First-principles data

| Formula | Space group | Case | Method | Result |
|---|---|---|---|---|
| Ag2ZnCoTeO6 | No. 5 | - | EV93 | largest spin moment on one atom 2.609 μB; median energy of the optical transitions 6.389 eV |
| HfGaS | P4/nmm | neutral Hf vacancy, 24-atom cell | PBEsol | density of states within about 0.4 eV of the Fermi level 0.474 states/eV per atom |